First-principles data

We ran HSE on In2AlP3 in I-4m2 and found that its smallest HSE06 direct gap between the first and second conduction bands near the band edge (up to 5 eV) is 0.35 eV. When Mo3Ga(111) (Pm-3n)/Ge(111) (Fd-3m) is calculated with r²SCAN+rVV10 (remark: this method failed a lab check: work of separation), the work per unit area to separate the interface into two free surfaces is 3.68 J/m^2. We ran r²SCAN+rVV10 on ZnO(11-20) (P63mc)/AlAs(110) (F-43m) and found that its work per unit area to separate the interface into two free surfaces is 1.41 J/m^2, its d_min (film–substrate) is 1.76 angstrom and its interface dipole Δ is -0.391 eV. We ran r²SCAN+rVV10 on P-3m1 BaMg2As2(0001) on R-3m Bi2Te2Se(0001) and found that its work per unit area to separate the interface into two free surfaces is 0.471 J/m^2, its d_min (film–substrate) is 2.97 angstrom and its interface dipole Δ is -0.448 eV. We ran r²SCAN+rVV10 on P63/mmc AuSn(0001) on Pbca HfO2(010) and found that its d_min (film–substrate) is 2.11 angstrom and its interface dipole Δ is -0.305 eV. When a film of PtSn(10-10) (P63/mmc) on LiCoO2(10-14) (R-3m) is calculated with r²SCAN+rVV10 with HSE06 band edges (remark: this method failed a lab check: a barrier's change between two metals on one substrate), the Schottky barrier height for electrons is 2.08 eV and the Schottky barrier height for holes is 2.18 eV. We ran r²SCAN+rVV10 on P63/mmc PtSb(10-10) on P43212 Cu2S(100) and found that its d_min (film–substrate) is 2.59 angstrom and its interface dipole Δ is -0.643 eV. When Pbcn Mo2C(010) on R3m InGaZnO4(11-20) is calculated with r²SCAN+rVV10 with HSE06 band edges (remark: this method failed a lab check: a barrier's change between two metals on one substrate), the Schottky barrier height for electrons is -0.186 eV and the Schottky barrier height for holes is 3.17 eV. We ran r²SCAN+rVV10 with HSE06 band edges on R-3m CaCN2(01-12) on F-43m CdSe(110) and found that its valence-band edge of CaCN2 above that of CdSe is -0.0559 eV and its conduction-band edge of CaCN2 above that of CdSe is 3.41 eV. We ran r²SCAN+rVV10 on Ibam SiS2(110) on Fm-3m HfO2(110), fit 2 and found that its work per unit area to separate the interface into two free surfaces is 0.288 J/m^2, its d_min (film–substrate) is 2.84 angstrom and its interface dipole Δ is -0.669 eV. When Si0.53125Ge0.46875/Si on Ge(001) is calculated with HSE06+SOC, the conduction-band edge of Si above that of Si0.53125Ge0.46875 is -0.399 eV, the valence-band edge of Si0.53125Ge0.46875 above that of Si is 0.222 eV, the calculated energy gap of Si0.53125Ge0.46875 is 0.646 eV and the calculated energy gap of Si is 0.469 eV. When Ba2MgWO6(100) (Fm-3m)/BaTe(100) (Fm-3m) is calculated with r²SCAN+rVV10, the work per unit area to separate the interface into two free surfaces is 0.587 J/m^2, the d_min (film–substrate) is 2.79 angstrom and the interface dipole Δ is -0.0976 eV. We ran r²SCAN+rVV10 with HSE06 band edges on SrTiO3(110) (Pm-3m) with a CaO2(001) (I4/mmm) overlayer and found that its valence-band edge of CaO2 above that of SrTiO3 is -0.347 eV and its conduction-band edge of CaO2 above that of SrTiO3 is 1.43 eV. When Pd3Sn(111) (Pm-3m)/WSe2(0001) (P63/mmc) is calculated with r²SCAN+rVV10, the d_min (film–substrate) is 2.71 angstrom and the interface dipole Δ is 0.475 eV. When SrCl2(110) (Fm-3m)/BaSnO3(110) (Pm-3m), coincidence cell 4 is calculated with r²SCAN+rVV10, the work per unit area to separate the interface into two free surfaces is 0.763 J/m^2, the d_min (film–substrate) is 2.34 angstrom and the interface dipole Δ is -0.661 eV. When V3B4(001) (Immm)/NaYS2(0001) (R-3m) is calculated with r²SCAN+rVV10, the d_min (film–substrate) is 2.50 angstrom and the interface dipole Δ is 2.82 eV.